First-principles data

When the (100) RhSi₂Ti₂ surface (C2/m) (8.6 Å thick) is calculated with DFT-r2SCAN, the mean distance to the nearest neighbour is 2.455 Å, the distance between the film's outermost nuclei is 7.784 Å and the shortest distance between two atoms is 2.331 Å.